First-principles data

Task: estimate the PET-OMat-S (machine-learned potential) result for LuN2Zr (space group P4/mmm, No. 123).
Answer: V/N 13 Å^3/atom

Task: estimate the r2SCAN meta-GGA result for SiV5 (space group Cmmm, No. 65) ((001) in-plane biaxial strain of -1%).
Answer: V/N 13 Å^3/atom

Task: estimate the r2SCAN meta-GGA result for Pd2AuTe6 (space group P-31m) (+1.2% biaxial strain in the (0001) plane).
Answer: V/N 26 Å^3/atom

Q: What does PET-MAD-S 1.6 (machine-learned potential) give for Ag2Ga2S5Zn (space group Cm, No. 8)?
A: The V/N is 21 Å^3/atom.